crystal; system; functional; remark; magnitude of the doping-induced change in the vacuum-level step [eV]
a free-standing (101) film of 6 cation layers cut from tetragonal (P42/nmc) ZrO2; indexed on a 3.6 × 3.6 × 5.2 Å cell, with 2 H2O taken up on each face, doped with 2 Y for Zr and 1 O vacancy per 45 Å² cell, dopants in the middle layers; r2SCAN+rVV10; "not checked against measurements; sensitive to the arrangement of H"; 0.38